Crystal; Symmetry; Method; Result
Sc4PdAl3 intermetallic; P4/mmm, no. 123; DFT (r2SCAN); "mean Sc Bader volume 12.1 Å3; mean Pd Bader volume 26.1 Å3; mean Al Bader volume 25.5 Å3"
BaAu2Sn2 intermetallic; I4/mmm, no. 139; DFT (r2SCAN); "mean Ba Bader volume 27.2 Å3; mean Au Bader volume 28.1 Å3; mean Sn Bader volume 24.5 Å3"
Cs3CaIn2Br9; P-3m1; r²SCAN+rVV10; "mean Cs Bader volume 41.6 Å3; mean Ca Bader volume 13.3 Å3; mean In Bader volume 19.2 Å3; mean Br Bader volume 40.4 Å3"
BiSc4N2S; P-6m2, no. 187; DFT (r2SCAN); "mean Bi Bader volume 32.3 Å3; mean Sc Bader volume 10.4 Å3; mean N Bader volume 15.8 Å3; mean S Bader volume 22.6 Å3"
magnesium orthotitanate; C2, no. 5; DFT (r2SCAN); "mean Mg Bader volume 4.9 Å3; mean Ti Bader volume 6.8 Å3; mean O Bader volume 14.6 Å3"
BaLa2CuS5 (barium lanthanum copper sulfide); I4/mcm, no. 140; DFT (r2SCAN); "mean Ba Bader volume 26.5 Å3; mean La Bader volume 20.1 Å3; mean Cu Bader volume 12.9 Å3; mean S Bader volume 27.1 Å3"
La2Rh2Zn; Immm; DFT (r2SCAN); "mean La Bader volume 22.2 Å3; mean Rh Bader volume 23.7 Å3; mean Zn Bader volume 17.8 Å3"
TaZn16 intermetallic; Cmcm, no. 63; DFT (r2SCAN); "mean Ta Bader volume 16.2 Å3; mean Zn Bader volume 14.3 Å3"
Ca6Bi2ON; Fm-3m, no. 225; DFT (r2SCAN); "mean Ca Bader volume 14.6 Å3; mean Bi Bader volume 52.9 Å3; mean O Bader volume 17.2 Å3; mean N Bader volume 19.4 Å3"
SrIn3Bi3; P21/m; r²SCAN+rVV10; "mean Sr Bader volume 21.8 Å3; mean In Bader volume 28.1 Å3; mean Bi Bader volume 37.5 Å3"
TbNiAl2 intermetallic; Cmcm, no. 63; DFT (r2SCAN); "mean Tb Bader volume 17.9 Å3; mean Ni Bader volume 26.4 Å3; mean Al Bader volume 13.4 Å3"
MoNi2Rh intermetallic; Pmmn, no. 59; DFT (r2SCAN); "mean Mo Bader volume 12.8 Å3; mean Ni Bader volume 11.0 Å3; mean Rh Bader volume 14.9 Å3"
Ba3Ni4Ga2 intermetallic; C2/m, no. 12; DFT (r2SCAN); "mean Ba Bader volume 28.8 Å3; mean Ni Bader volume 20.1 Å3; mean Ga Bader volume 21.6 Å3"
Nb2Ni2Ir intermetallic; P4/mbm, no. 127; DFT (r2SCAN); "mean Nb Bader volume 12.5 Å3; mean Ni Bader volume 12.6 Å3; mean Ir Bader volume 20.1 Å3"
ZrSn2; Fddd; DFT (r2SCAN); "mean Zr Bader volume 16.9 Å3; mean Sn Bader volume 25.8 Å3"
monoclinic Rb2KScF6; -; DFT (r2SCAN); "mean Rb Bader volume 26.6 Å3; mean K Bader volume 18.4 Å3; mean Sc Bader volume 8.0 Å3; mean F Bader volume 17.1 Å3"
BaIr2Ge2; P21/c; DFT (r2SCAN); "mean Ba Bader volume 26.2 Å3; mean Ir Bader volume 24.2 Å3; mean Ge Bader volume 17.6 Å3"
Ra2YbPuO6 (radium ytterbium plutonium oxide); Fm-3m, no. 225; r²SCAN+U; "mean Ra Bader volume 26.5 Å3; mean Yb Bader volume 11.9 Å3; mean Pu Bader volume 14.2 Å3; mean O Bader volume 14.4 Å3"
LaMg9Ni3; C2/m; DFT (r2SCAN); "mean La Bader volume 27.2 Å3; mean Mg Bader volume 10.3 Å3; mean Ni Bader volume 44.1 Å3"
BaMo2H8 (barium molybdenum hydride); Cm, no. 8; DFT (r2SCAN); "mean Ba Bader volume 25.5 Å3; mean Mo Bader volume 14.6 Å3; mean H Bader volume 7.1 Å3"
ScMgB4; Immm; DFT (r2SCAN); "mean Sc Bader volume 9.3 Å3; mean Mg Bader volume 5.0 Å3; mean B Bader volume 11.2 Å3"
SbTe2; Cmce; r²SCAN+rVV10; "mean Sb Bader volume 25.0 Å3; mean Te Bader volume 34.7 Å3"
CrFePd6 intermetallic; P4/mmm, no. 123; DFT (r2SCAN); "mean Cr Bader volume 10.8 Å3; mean Fe Bader volume 10.7 Å3; mean Pd Bader volume 15.9 Å3"
CaCrO4; I41/amd; DFT (r2SCAN); "mean Ca Bader volume 11.5 Å3; mean Cr Bader volume 7.0 Å3; mean O Bader volume 15.8 Å3"
RbCoPu2S4; Cmcm; DFT (r2SCAN); "mean Rb Bader volume 26.1 Å3; mean Co Bader volume 13.4 Å3; mean Pu Bader volume 20.8 Å3; mean S Bader volume 28.7 Å3"
RuZnSi4; I4/mcm; DFT (r2SCAN); "mean Ru Bader volume 16.7 Å3; mean Zn Bader volume 11.5 Å3; mean Si Bader volume 14.6 Å3"
CoNiPd3; P21/m; DFT (r2SCAN); "mean Co Bader volume 10.7 Å3; mean Ni Bader volume 11.2 Å3; mean Pd Bader volume 15.1 Å3"
LiPuOSe; P4/nmm; DFT (r2SCAN); "mean Li Bader volume 3.5 Å3; mean Pu Bader volume 19.6 Å3; mean O Bader volume 12.1 Å3; mean Se Bader volume 36.2 Å3"
YbPdBi intermetallic; F-43m, no. 216; r²SCAN+rVV10; "mean Yb Bader volume 16.8 Å3; mean Pd Bader volume 23.7 Å3; mean Bi Bader volume 33.4 Å3"
PdIrF6 (palladium iridium fluoride); P-31c, no. 163; DFT (r2SCAN); "mean Pd Bader volume 14.8 Å3; mean Ir Bader volume 12.0 Å3; mean F Bader volume 12.8 Å3"
AgIrO4 (silver iridium oxide); P-1, no. 2; DFT (r2SCAN); "mean Ag Bader volume 14.7 Å3; mean Ir Bader volume 10.9 Å3; mean O Bader volume 12.0 Å3"
NaPaBr6 (sodium protactinium bromide); C2/m, no. 12; r²SCAN+rVV10; "mean Na Bader volume 9.6 Å3; mean Pa Bader volume 18.9 Å3; mean Br Bader volume 39.8 Å3"